{"formula": "BiCs2F6", "sg": "P-3m1", "xc": "HSE06", "cell volume per atom [Å3/atom]": 21}